Simulation summary

## Cu2GeSeS2 in No. 9
r2SCAN+D3(BJ)-ATM results
calculated band gap: 0.20 eV

## ordered Cs1.5Li1.5As in No. 166, substitutional Sn impurity at the As site (Sn_{As}), 1 of 8 replaced
GGA-PBEsol results
lattice constant a: 6.448 Å
lattice constant c: 22.43 Å
mean distance from the doped site to its 3 nearest neighbours: 2.753 Å
change in volume per atom: 2.705 %